Calculated properties

We ran PBE0-D3(BJ) on r2SCAN+rVV10 geometries on the reaction Si-Si + H2 → Si-H + H-Si of one molecule with one Si-Si bond in silicon (amorphous, hydrogenated, 10 at.% H, cell formula H12Si108) (for cleavage of one 2.37 Å bond selected for a low saddle-point energy, between the attacked Si (bonded to 4 Si) and the leaving Si (bonded to 4 Si, at 84°, 121° and 131° to the bond)) (remark: the same calculation in r2SCAN+rVV10 missed its lab check on reaction energies; a learned potential made the glass; some cells of the glass have a lower form) and found that its ΔEr with respect to the isolated gas molecule and the empty glass host (exothermic if < 0) is 0.02 eV.
When a Zn atom (neighbours O at 1.83, 1.86 and 2.00 Å; nearest metal Ga at 3.02 Å; 4.0 Å from the defect) at an O vacancy (charge +1; the missing O was bonded to 1 Ga and 2 Zn; nearest metals Ga at 1.6 Å, Zn at 2.0 Å, Zn at 2.4 Å, Ga at 2.7 Å and Ga at 2.7 Å) in amorphous InGaZnO4 quenched at 270 K/ps is calculated with HSE06 on r2SCAN geometries (remark: not checked against measurements; a learned potential made the glass; the isotropic part lacks core polarization; this form is never the stable one in HSE06), the ⁶⁷Zn isotropic hyperfine parameter A_iso is 20.4 MHz, the smallest-magnitude principal component of the zinc-67 hyperfine interaction is 19.9 MHz, the principal ⁶⁷Zn hyperfine coupling constant of intermediate magnitude is 20.2 MHz and the ⁶⁷Zn hyperfine principal value (largest in magnitude) is 21.1 MHz.